TaRhPdAg (space group Pmmm) | HSE12 | calculated band gap Eg 0.00 eV